Simulation summary

Task: estimate the LAK result for tetragonal InAuAgBSe4 in I-4, #82 (remark: doubtful: it includes the strain energy of another functional's geometry).
Answer: enthalpy of mixing ΔH_mix from the I-4 end members Ag2InBSe4 and Au2InBSe4 -2.156 meV per atom